Calculated properties

potassium bismuth gold oxide (K2BiAuO4) (#12); DFT (r2SCAN); E_f -1.10 eV per atom
LiBPO4F (#9); DFT (r2SCAN); mass per unit volume 2.54 g cm⁻³; energy above the lowest-energy combination of other phases 71 meV/atom; energy of cohesion 5.51 eV per atom